Simulation summary

compound & space group & case & method & result \\
\hline
monoclinic ZnCd$_2$Te$_3$ & C2 & - & PET-MAD-S 1.6+D3(BJ) (machine-learned potential) & atomic volume 32.2 Å³/atom \\
orthorhombic GaIn$_3$N$_2$As$_2$ & Cmm2 & - & PBE+D3(BJ) & DOS within ~0.4 eV of E$_F$ 0.173 states/eV per atom \\
trigonal MoWSe$_3$S & P3m1 & - & optB88-vdW & calculated E$_g$ 0.66 eV \\
monoclinic lanthanum tantalate (LaTaO$_4$) & P2/c & (010) slab, 17.0 Å thick film & r2SCAN & average nearest-neighbour interatomic distance 1.988 Å; slab thickness d between the centres of the outermost atoms 16.02 Å; shortest nearest-neighbor distance 1.835 Å \\